The band of the symmetric N-H stretch of weakly hydrogen-bonded NH2 bonded to Si (one mode per cell) at the reacting site after the step N-H* + Hf(NMe2)4 → N-Hf(NMe2)3* + HNMe2 on β-Si3N4(10-10) covered with NH2 (4.5 nm⁻²) and NH (4.5 nm⁻²) (simulation cell of 1.3 nm²) was studied in rev-vdW-DF2 (remark: not checked against measurements; the product may have lower forms), where its absolute IR intensity A per cell (E-field perpendicular to the surface) equals 2.6 km/mol.

Within TASK on r²SCAN+rVV10 geometries, a shorted capacitor of wurtzite Al0.67Sc0.33N (0001) on Pt(111) and under Ti(0001) (8 cation planes thick, ordered alloy with zigzag chains of the rarer cation, fcc Pt and hcp Ti strained to fit the film, single domain, at the bottom electrode) (remark: the same calculation in r2SCAN+rVV10 missed its lab check; an electrode reconstructed; an interface reacted; includes any change in the interface's bonding) is found to have a change in electron Schottky barrier height on polarization reversal (P away from minus toward the electrode) of -0.80 eV.

Within rev-vdW-DF2, CH2CCHNH2 on θ-CuAl2(101), Al/Cu termination is found to have a ΔE_ZPE,ads of 0.07 eV, a q_Bader(ads) of -1.49 e, a work function change upon adsorption at one adsorbate per 1.41 nm² of -0.68 eV and a harmonic ν_max of the adsorbate of 3389 cm^-1.

An O atom (bonded to 1 Ga and 3 Zn; to 1 Ga and 2 Zn without the defect; 3.34 Å from the defect) at an O vacancy (charge 0; the missing O was bonded to 1 Ga and 3 Zn; nearest metals Zn at 1.7 Å, Zn at 1.8 Å, Zn at 1.9 Å, Ga at 3.0 Å and Zn at 3.2 Å) in a-Ga-Zn-O (cation ratio Ga:Zn = 1:2) was studied in r2SCAN (remark: such values missed their lab check; a learned potential made the glass; includes a lasting rearrangement of the glass), where its ¹⁷O quadrupole coupling constant (C_Q) equals -3.34 MHz and its asymmetry parameter of the nuclear quadrupole interaction equals 0.62.

Within r²SCAN molecular dynamics, one impact of a neutral 50 eV Ar atom on CH3/Si(111) at full coverage, one CH3 per surface Si atom (incident along the normal, on a line that passes 1.03 Å from H 2.3 Å above the top and 1.30 Å from H 2.3 Å above the top, slab temperature 0 K, depth below the host's uppermost atom (above it counts as negative)) (remark: one trajectory, not a mean) is found to have a kinetic energy (KE) of the bombarding particle after 327.4 fs of 0.66 eV.

F on O's site in amorphous In-Ga-Zn oxide (In:Ga:Zn = 5:1:3) (mean over sites) was studied in HISS + transition-state theory with r²SCAN prefactors (remark: a learned potential made the glass; not checked against measurements; a lower hop is often missed; one hop doesn't show how mobile it is), where its log10 of the lowest-barrier hop rate per second, charge +1, F moving to another site, at 100 °C equals -8.4, its log10 of the lowest-barrier hop rate per second, charge +1, F moving to another site, at 250 °C equals -2.2 and its log10 of the lowest-barrier hop rate per second, charge +1, F moving to another site, at 400 °C equals 1.2.

Within HSE06, Be on Ga's site in beta-Ga2O3 (C2/m) (tetrahedral Ga site, charge +1) is found to have a nearest-neighbor Be–O distance (2 O atoms) of 1.58 Å, a Be–O bond-stretching force constant (2 nearest O neighbours) of 9.0 eV/Å², a 3rd shortest Be–O interatomic distance of 1.66 Å, a spring constant for stretching between beryllium and the 3rd closest oxygen atom of 5.8 eV/Å², a 4th shortest Be–O interatomic distance of 1.67 Å and a bond-stretching force constant k between Be and its 4th closest O atom of 4.8 eV/Å².

The reaction (O)2Si(OEt)2* + H2O → (O)2Si(OH)(OEt)* + EtOH (co-reactant's ligand exchange; following O-H* + Si(OEt)4 → O-Si(OEt)3* + EtOH and then O-H* + O-Si(OEt)3* → (O)2Si(OEt)2* + EtOH; the grafted Si is bonded to two O of the surface) on a-SiO2 surface with an areal OH density of 4.1 × 10¹⁴ cm⁻² (simulation cell of area 1.45 nm²) was studied in r²SCAN+rVV10 (remark: one patch of a glass that a learned potential made), where its change in outward dipole moment per cell from the pre-reaction to the post-reaction surface (any gaseous product removed) equals -0.36 e Å.

The reaction AsH2C(CH3)3(g) → AsHC(CH3)3* + H* (dissociative adsorption; AsHC(CH3)3 goes to the Ge atom and H to the Sn atom) at neighbouring atoms of two dimers in one row (bare Ge and bare Sn) on bare germanium (001) wafer surface, 2×1 reconstructed (surface supercell of 2.56 nm²) was studied in RPBE//r²SCAN+rVV10 (remark: r2SCAN+rVV10 missed its lab check on barriers), where its surface reaction barrier from the adsorbed reactant, E_act equals 0.71 eV, its ΔE‡ measured from the infinitely separated reactants equals 0.49 eV and its barrier for the reverse reaction equals 0.58 eV.

Within DD-PBE0 on HSE06 geometries, Ca_Hf–Ta_Hf in monoclinic hafnium dioxide (charge -2, spin 1/2, about C1 symmetry, nucleus: Ta with 7 O at 1.96 to 2.26 Å, part of the defect and with the most spin) (remark: transition-metal guests' couplings missed their lab check; much of the isotropic part may be the PAW potential's error; the PAW potential made test molecules' isotropic parts too large; the orbital term is left out, and may be large; the isotropic part lacks core polarization) is found to have a ¹⁸¹Ta isotropic hyperfine constant a of -530 MHz.

Sr_Hf–H_i in hafnium zirconate (Pc, No. 7) (polar orthorhombic phase, Hf and Zr in alternate (001) planes, charge 0, spin 1/2, about C1 symmetry, nucleus: O with 1 O at 2.08 Å, 2 Zr at 2.21 to 2.31 Å and 2 Hf at 2.23 to 2.24 Å, 2.08 Å from the atom with the most spin) was studied in HSE06 (remark: this charge is never the stable one), where its Np↑ − Np↓ in the atom's PAW sphere equals 0.308 electrons.

One Kr atom in Nb2O5 (amorphous) (most stable site in a single supercell, center 2.6 Å from the nearest unperturbed host atom, shortest guest–host distance d(Kr–O) = 2.81 Å, static) was studied in r²SCAN+rVV10 (remark: a learned potential made the glass), where its Bader charge on Kr equals 0.02 e, its largest atomic displacement u_max (glass atoms only) equals 0.25 Å and its glass-network distortion energy ΔE_dist equals 0.24 eV.

Within PBEsol, the band of the Hf-N stretch of N bonded to two C and Hf (one mode per cell) at the reacting site after the step Hf(NEtMe)4 → Hf(NEtMe)3* + NEtMe* on bare Ge(100), with buckled dimers (p(2×2)) (1.3 nm² cell) (remark: not checked against measurements; another conformer than in r2SCAN+rVV10; the product may have lower forms) is found to have an absolute IR intensity A per cell (E-field perpendicular to the surface) of 4.4 km/mol.

tetragonal (P42/nmc) ZrO2 with Se on 3.12% of the anion sites (stress-free, Zr32O62Se2 cell) was studied in PBEsol (remark: the same calculation in r2SCAN+rVV10 missed its lab check; the tetragonal cell is distorted, and is tetragonal only on average; the cell is held, and may deform if free), where its one third of the trace of the static dielectric tensor at fixed strain equals 38.6, its lowest principal static dielectric constant at constant strain equals 21.8, its middle eigenvalue of the static dielectric tensor at fixed strain equals 44.2 and its largest eigenvalue of the static dielectric tensor at fixed strain equals 49.9.

Within r²SCAN with semicore states, an O atom (bonded to 2 In and 1 Ga at 1.91 to 2.11 Å) in a-In-Ga-O (cation ratio In:Ga = 1:1) (quenched structure 5, no defects) (remark: such values missed their lab check; a learned potential made the glass; the sign means little, as η is near 1) is found to have a ¹⁷O quadrupole coupling constant (C_Q) of 4.15 MHz.

Within rev-vdW-DF2 with HSE06 band edges, Hf_Zn in sphalerite (zinc(II) sulfide) (μi = μi(pure element) for every species) (remark: not checked against measurements) is found to have a formation energy with the Fermi level at midgap of 0.22 eV and a ground-state defect charge for EF − EV = Eg/2 of 2 e.

the reaction Mo(CH2CHCH2)Cp(CO)2* → Mo(CH2CHCH2)(CO)2* + (Cp)* on Mo(321) precovered with 6.6 CO per nm² (A = 1.67 nm²) was studied in harmonic transition-state theory on rev-vdW-DF2 (remark: this method missed its lab check on clean surfaces' barriers; the barrier may be far too high, as the path may not begin at the reactant's lowest pose; the path may rise further; any barrier to entering the layer is left out; only an estimate, as no saddle converged; may be too fast, as any rise to the separated fragments isn't counted), where its common logarithm of the reaction probability per surface collision from the gas phase at 300 °C, layer blocking not included equals -0.6.

C migration by the interstitial mechanism in TiAlN2 (I41/amd) (at rest C takes a site of N and pushes that atom out, in the slowest direction, along [001]) was studied in PBEsol + harmonic transition-state theory on rescaled r²SCAN geometries and vibrations (remark: not checked against measurements; most of the impurity would be trapped at vacancies, so a measured diffusivity would be lower), where its log10 diffusivity (m²/s, T = 100 °C) equals -37.0, its log10 diffusivity (m²/s, T = 400 °C) equals -23.1, its log10 diffusivity (m²/s, T = 800 °C) equals -16.7, its Arrhenius activation energy Ea of diffusion at 400 °C equals 2.30 eV and its log10 of the diffusion pre-exponential factor D0 (m²/s) at 400 °C equals -5.9.

An H atom (of a hydroxyl; nearest O at 0.973 and 2.28 Å; its O has Ga at 1.89 Å (which has 4 O), Ga at 1.89 Å (4 O)) at interstitial H (charge +1; as a hydroxyl; nearest metals Ga at 2.4 Å, Ga at 2.4 Å, Ga at 2.8 Å, Ga at 3.0 Å and Ga at 3.1 Å) in a-Ga-Zn-O (cation ratio Ga:Zn = 5:1) was studied in HSE06 on r²SCAN geometries (remark: such values missed their lab check, which had only other elements; a learned potential made the glass), where its C_Q (e²qQ/h) of ²H equals 0.276 MHz and its asymmetry parameter of the nuclear quadrupole interaction equals 0.09.

F_O–F_O in α-quartz germanium oxide (P3_121, No. 152) (charge +1, spin 1/2, about C1 symmetry, nucleus: F with 1 Ge at 1.79 Å, part of the defect, 2.18 Å from the atom with the most spin) was studied in HSE06 (remark: this charge is never the stable one; in a test radical the isotropic part was over 25% off the all-electron value), where its Fermi contact hyperfine constant for ¹⁹F equals 755 MHz and its anisotropic ¹⁹F hyperfine constant b (A∥ = a + 2b) equals 152 MHz.

Within r²SCAN molecular dynamics, a recoiling N atom in Si2N2O (sinoite structure, axes c < b < a, bonded to 3 Si, 200-atom cell at 0 K, kicked about 3° off [-100], 76° from pointing at a bonded neighbour, on a line that passes 0.2 Å from the N atom 3.9 Å ahead, one trajectory after a recoil of 18.8 eV) is found to have a displacement of the primary knock-on atom from its lattice site at 294.37 fs of 2.66 Å.

Within harmonic transition-state theory on rev-vdW-DF2, the elementary step H2O* ⟶ OH* + H* on a Ru(0001) surface precovered with hexafluoroacetylacetonate at 1.3 nm⁻² (1.59 nm² cell, hfac: hexafluoroacetylacetonate) (remark: this method missed its lab check on clean surfaces' barriers; the barrier may be too high, as the path starts above the reactants' lowest state) is found to have a log10(k1/s⁻¹), forward step, T = 200 °C of 1.3, a log10(k1/s⁻¹), forward step, T = 300 °C of 3.5, a log10(k1/s⁻¹), forward step, T = 400 °C of 5.0 and a log10 of the reverse rate constant in s⁻¹ at 300 °C, per site at unit coverages of 1.1.

Within RPBE//r²SCAN+rVV10, the etch step *ZnF + HCl(g) → *ZnF-Cl + H (on 1 F), where Cl is shared with Zn (HCl splitting its H-Cl bond) on fluorinated wurtzite ZnO(0001), with 5.6 bridging F per nm² (at a site with one Zn that starts bonded to O at 1.93, O at 1.93, O at 1.94 and F at 2.07 Å, 1.08 nm² cell) (remark: not checked against measurements; other bonds change too; the polar slab has an unscreened field) is found to have a ΔE of the same dissociation, separated reactants to lowest-energy product found, bonding not necessarily as in the equation of -0.66 eV.

BH3* → BH2* + H* on Rh(211) precovered with 10.3 B/nm² (A = 1.07 nm²) was studied in r²SCAN+rVV10//rev-vdW-DF2 (remark: not checked against measurements; the slab's lower magnetic state isn't used), where its reaction energy at infinite separation of the adsorbed species equals -0.40 eV.